## a shorted capacitor of polar (Pca21) Hf0.5Zr0.5O2 (111) between Rh(111) electrodes, 4 cation planes thick, ordered alloy, fcc Rh strained to fit the film, abrupt single-domain model, polarization counted from cubic fluorite, at the interface that the polarization points toward
r2SCAN+rVV10 results
remark: not checked against measurements
interfacial Hf–Rh contact density (Hf in the film, Rh in the electrode): 13.3 per nm²
shortest Hf(film)–Rh(electrode) distance: 2.91 Å
⟨d⟩ of Hf(film)–Rh(electrode) contacts: 3.24 Å